{"compound": "α-GaN", "system": "iridium interstitial, charge +3, atom: N with 4 Ga at 2.00 to 2.07 Å and 1 Ir at 2.22 Å, 2.2 Å from the defect", "method": "HSE06 ΔSCF on r2SCAN geometries", "remark": "such values missed their lab check", "N 1s binding energy shift with respect to the pristine bulk [eV]": 1.89}
{"compound": "bare Cu(111) slab", "system": "N atom (bonded to 2 C and Si, and to Cu of the surface) of intact adsorbed SiH3(NMe2), 1.14 nm⁻² coverage", "method": "PBEsol ΔSCF on r2SCAN+rVV10 geometries", "remark": "not checked against measurements", "core-level N 1s binding-energy shift (relative to N bonded to 2 C and Si in gaseous SiH3(NMe2), after adding the adsorbate-free surface's work function) [eV]": -0.52}
{"compound": "baddeleyite-type HfO2", "system": "nitrogen interstitial next to a niobium atom occupying a hafnium lattice site, charge 0, on the O site with 3 Hf at 2.04 to 2.14 Å, atom: N with 1 O at 1.47 Å, 1 Nb at 2.02 Å and 2 Hf at 2.17 to 2.24 Å, part of the defect", "method": "r2SCAN ΔSCF", "remark": "such values missed their lab check", "N 1s binding energy minus that of nitrogen substituting for oxygen in charge state -1 [eV]": 2.81, "initial-state term of ΔEB(N 1s) (reference: N on the O site, defect charge -1) [eV]": 2.67, "N 1s XPS shift due to final-state effects (referenced to nitrogen substituting for oxygen in the -1 charge state) [eV]": 0.14}
{"compound": "Si3N4/GaN stack with interfaces on the polar GaN faces", "system": "N atom (bonded to 4 Ga at 1.93 to 1.97 Å; 3.2 Å from the defect's centre; 5.9 Å into the GaN from the interface at the N face (000-1) of GaN) at an N vacancy (charge -1; 6.0 Å into the GaN from the interface at the N face (000-1) of GaN) in a stack", "method": "r2SCAN ΔSCF on HSE06 geometries", "remark": "atoms' shifts narrowly missed their lab check; one small model of the interface", "EB(N 1s, with defect) − EB(N 1s, same atom without defect) [eV]": -0.62}
{"compound": "clean CoSi2(111) surface with Si–Co–Si trilayer termination", "system": "N atom (bonded to 2 C and Zr, and to Si of the surface; one of 3 alike) of intact adsorbed ZrCp(NMe2)3, 0.91 nm⁻² coverage", "method": "r2SCAN ΔSCF on r2SCAN+rVV10 geometries", "remark": "not checked against measurements; partly dissociated, with a bond stretched by over 18%", "core-level N 1s binding-energy shift (relative to N bonded to 2 C and Zr in gaseous ZrCp(NMe2)3, a mean over 3 such atoms, after adding the adsorbate-free surface's work function) [eV]": 1.34, "initial-state part of the N 1s shift (relative to N bonded to 2 C and Zr in gaseous ZrCp(NMe2)3, a mean over 3 such atoms, after adding the adsorbate-free surface's work function) [eV]": 3.37, "final-state (screening) part of the N 1s shift (relative to N bonded to 2 C and Zr in gaseous ZrCp(NMe2)3, a mean over 3 such atoms, after adding the adsorbate-free surface's work function) [eV]": -2.03}
{"compound": "amorphous HfO2 between TiN(001) electrodes", "system": "N atom (bonded to 3 Hf at 2.03 to 2.15 Å and 1 Ti at 2.14 Å; 0.1 Å from the defect's centre; 2.1 Å into the amorphous HfO2 from the electrode's outer plane) at an O vacancy (2.2 Å into the amorphous HfO2 from the electrode's outer plane) in a stack", "method": "LAK ΔSCF on r2SCAN geometries", "remark": "atoms' shifts narrowly missed their lab check; one small model of the interface; the stack has a lower, rebuilt form; includes a wider rearrangement of the stack; atoms move off their sites", "EB(N 1s, with defect) − EB(N 1s, same atom without defect) [eV]": -0.17}
{"compound": "bare monoclinic ZrO2(-111)", "system": "N atom (in C2H6N; bonded to 2 C, and to Zr of the surface; N-C 1.44 to 1.45 Å, N-surface Zr 2.09 Å) of the adsorbed product of the step Hf(NMe2)3* → Hf(NMe2)2* + NMe2* (earlier: Hf(NMe2)4 dissociates at its bond to NMe2), coverage 0.75 per nm²", "method": "r2SCAN ΔSCF on r2SCAN+rVV10 geometries", "remark": "not checked against measurements; the product may have lower forms", "N 1s binding energy minus that of N bonded to 2 C and one Hf in Hf(NMe2)4 gas [eV]": -0.89, "N 1s BE shift due to initial-state effects, relative to N with bonds to 2 C and Hf in Hf(NMe2)4 vapor [eV]": 0.34, "core-hole screening contribution to the N 1s core-level shift with respect to N bound to 2 C and Hf in gas-phase TDMAH [eV]": -1.23}
{"compound": "α-cristobalite SiO2(101) with 4.9 Q³ silanols/nm²", "system": "N atom (in C6H17HfN2O; bonded to 2 C and Hf; one of 2 alike) of the adsorbed product of the step O-Hf(NEtMe)3* + H2O → O-Hf(NEtMe)2(OH)* + HNEtMe (earlier: Hf(NEtMe)4 binds at O-H and loses NEtMe as HNEtMe), 0.61 nm⁻² coverage", "method": "r2SCAN ΔSCF on r2SCAN+rVV10 geometries", "remark": "not checked against measurements; the product may have lower forms", "nitrogen 1s core-level shift (CLS) from the N site with 2 C and one Hf as nearest neighbours in an isolated Hf(NEtMe)4 molecule [eV]": -0.03}
{"compound": "pristine (0001) facet of α-phase Al2O3", "system": "N atom (bonded to 2 C and Zr) of intact adsorbed ZrCp(NMe2)3, 0.73 nm⁻² coverage", "method": "HSE06 ΔSCF on r2SCAN+rVV10 geometries", "remark": "not checked against measurements; partly dissociated, with a bond stretched by over 18%; at best metastable, as a reacted form is lower", "N 1s core-level shift (CLS) vs. gas-phase CpZr(NMe2)3 N bonded to 2 C and Zr, mean of 3 alike atoms [eV]": 0.07}
{"compound": "Ru(0001) slab with an ordered (2×2) overlayer of O adatoms in threefold hcp positions (¼ monolayer)", "system": "N atom (bonded to 2 H and C, and to Ru of the surface) of intact adsorbed (3-aminopropyl)triethoxysilane, 0.57 nm⁻² coverage", "method": "PBEsol ΔSCF on r2SCAN+rVV10 geometries", "remark": "not checked against measurements", "core-level N 1s binding-energy shift (relative to N bonded to 2 H and C in gaseous APTES, after adding the adsorbate-free surface's work function) [eV]": 0.40}
{"compound": "Si0.5Ge0.5(100), with OH on each dimer's Si and H on its Ge, on alternate sides of the row", "system": "N atom (in C8H25HfN4; bonded to H, 2 C and Hf) of reacted Hf(NMe2)4 (turned into C8H25HfN4 (with H from the slab, on O)), coverage 0.82 per nm²", "method": "HSE06 ΔSCF on r2SCAN+rVV10 geometries", "remark": "not checked against measurements; one random arrangement of the alloy; other products may be lower", "N 1s binding energy minus that of N bonded to 2 C and one Hf in Hf(NMe2)4 gas [eV]": 1.28}
{"compound": "beta-Ga2O3 (010) (clean surface)", "system": "N atom (bonded to 2 C and Hf, and to Ga of the surface; N-C 1.47 to 1.48 Å, N-Hf 2.51 Å, N-surface Ga 1.94 Å; one of 2 alike) of intact adsorbed HfCp(NMe2)3, 0.73 nm⁻² coverage", "method": "HSE06 ΔSCF on r2SCAN+rVV10 geometries", "remark": "not checked against measurements; the surface is metastable, as it has a lower form; partly dissociated, with a bond stretched by over 18%; a bond of the surface opens", "N 1s binding-energy shift relative to gas-phase HfCp(NMe2)3 (N bonded to 2 C and Hf), averaged over 3 atoms of this kind [eV]": 1.60}
{"compound": "bare TiN(100)", "system": "N atom (in C4H10N; bonded to H and C, and to Ti of the surface) of the adsorbed product of the step SiH2(NHtBu)2 → SiH2(NHtBu)* + NHtBu*, coverage 0.86 per nm²", "method": "RPBE ΔSCF on r2SCAN+rVV10 geometries", "remark": "not checked against measurements; the program warned about the relaxation's electronic state; the product may have lower forms; the hole is probably overscreened in this small cell", "core-level N 1s binding-energy shift (relative to N bonded to H, C and Si in gaseous SiH2(NHtBu)2, after adding the adsorbate-free surface's work function) [eV]": -3.22}
{"compound": "amorphous SiO2 sandwiched between TiN(001) electrodes with 1.7 additional O atoms/nm²", "system": "N atom (bonded to 6 Ti at 2.05 to 2.20 Å; bonded to the added Ti; in the electrode's outer plane) at Ti on Si's site (2.1 Å into the amorphous SiO2 from the electrode's outer plane) in a stack", "method": "LAK ΔSCF on r2SCAN geometries", "remark": "atoms' shifts narrowly missed their lab check; one small model of the interface", "EB(N 1s, with defect) − EB(N 1s, same atom without defect) [eV]": -0.01}
{"compound": "bare In0.5Ga0.5As(110) surface", "system": "N atom (bonded to 2 H and C, and to Ga of the surface) of intact adsorbed aniline, 0.69 nm⁻² coverage", "method": "PBEsol ΔSCF on r2SCAN+rVV10 geometries", "remark": "not checked against measurements; the alloy is an ordered stand-in", "N 1s XPS chemical shift vs. N bonded to 2 H and C in gas-phase aniline (C6H5NH2) [eV]": -0.10}